Calculations on the Ti-Au compound Ti3Au (space group P4/mmm, tetragonal) with r²SCAN yield a mass density of 8.299 g/cm^3, a mean distance to the closest neighbouring atom of 2.855 Å, a lattice parameter a of 2.962 Å, a length of lattice vector c of 7.766 Å and a mean nearest-neighbour (NN) distance of titanium for a coordination number of 12 of 2.892 Å.
With r²SCAN, we obtain for NbNaKCl2Br4 (space group C2/m, monoclinic) (m/n superlattice, m = 2, n = 2) a mass density of 3.409 g/cm^3, a mean distance to the closest neighbouring atom of 2.615 Å, a lattice parameter a of 12.29 Å, a unit cell dimension b of 7.383 Å, a length of lattice vector c of 12.25 Å and a cell angle beta (conventional cell) of 107.2 degrees.